Computed values

r²SCAN gives IrBiSb (space group P21/c) a worst-axis ρ_0λ of 136 ×10⁻¹⁶ Ω m².

r²SCAN+U predicts that monoclinic Ba2 Fe1 O4 (space group P21/c, #14) has a net spin moment of 0.00 μ_B/atom.

r²SCAN+rVV10 gives tetragonal Cl2 Cs2 Pu1 Se2 (space group I4/mmm, #139) a Pu magnetic moment of 4.16 μB and a Se magnetic moment of -0.16 μB.

r²SCAN predicts that cubic Li1 O6 Rh1 Sr2 (space group Fm-3m, #225) has a net spin moment of 0.40 μ_B/atom.

r²SCAN predicts that tetragonal Bi1 Ca2 Mg1 N1 (space group P4/mmm, #123) has a calcium electric field gradient (V_zz) of -7.09 ×10²¹ V/m², an EFG asymmetry parameter η at the Ca site of 0.09, a magnitude of e²qQ/h at the Ca site of 7.00 MHz, a highest NQR transition frequency for Ca of 1.50 MHz, a magnesium electric field gradient (V_zz) of -4.88 ×10²¹ V/m² and an EFG asymmetry parameter η at the Mg site of 0.00.

r²SCAN gives YScSe2 (space group R3m) a hyperbolic bandwidth of 0.00 eV and an absorptive part ε_2 of the interband dielectric function averaged from 800 to 2500 nm of 39.

r²SCAN gives tetragonal Al5 Co1 La1 (space group P4/mmm, #123) a real part of the dielectric function at 633 nm of 9.7 and an imaginary dielectric function ε_2(633 nm) of 18.

r²SCAN+rVV10 gives monoclinic Ge1 S4 Tl2 U1 (space group P2/m, #10) a 4s orbital population per Ge atom (occupied states) of 1.9, a Ge 4s-band center vs. VBM (occupied states) of -6.68 eV, a 4p orbital population per Ge atom (occupied states) of 1.7, a 3p orbital population per S atom (occupied states) of 4.5 and a S 3p-band center vs. VBM (occupied states) of -3.22 eV.